- YCl2(H2O)–OY(OH)2(H2O) + H2O (aqueous Y–O cleavage, Y2O3 cluster model), 3 further explicit waters, in pure water, hydrolysis: ωB97M-V/SMD//B3LYP-D4 (remark: this method missed its lab check; the metal has fewer neighbors than in many solids, so may react far more easily than its film; the metal may hold too few waters; ωB97M-V's barriers on metals are below measured ones; forms with a further bridge, which can be much lower, were left out) gas-phase electronic part of the Gibbs energy barrier at 25 °C 28.2 kJ/mol, continuum solvation part of the Gibbs energy barrier at 25 °C 17.3 kJ/mol, zero-point part of the Gibbs energy barrier at 25 °C -6.9 kJ/mol, thermal enthalpy part of the Gibbs energy barrier at 25 °C 1.8 kJ/mol, entropic (-TΔS) part of the Gibbs energy barrier at 25 °C -4.5 kJ/mol
- Ta(CO) adsorbed on the Si-terminated TaSi2(10-12) surface: RPBE//rev-vdW-DF2 (remark: the same calculation in rev-vdW-DF2 missed its lab check; the surface itself rearranges) formation energy (against Ta(s), CH4(g), H2O(g) and H2(g)) 1.80 eV
- gaseous RuH(PF3)⁺, triplet, cation of: hydrido(trifluorophosphine)ruthenium: r2SCAN-D4//ωB97X-D3(BJ) (remark: the singlet is spin-contaminated, so the true gap is probably about twice this) electronic energy of the singlet relative to the triplet 0.26 eV
- free pair of neutral cobalt and platinum atoms, lowest electronic state found, head-on collision, by centre-of-mass energy: scalar-relativistic ωB97M-V (remark: not checked against measurements) distance of closest approach (at 300 eV) 0.863 Å, distance of closest approach (at 1000 eV) 0.651 Å, distance of closest approach (at 3000 eV) 0.4757 Å